Computed values

Task: estimate the PBEsol result for monoclinic ordered Ca2IrCoAl0.5Ga0.5 (C2, monoclinic).
Answer: Co-site bond length averaged over the 3 nearest neighbours 2.445 Å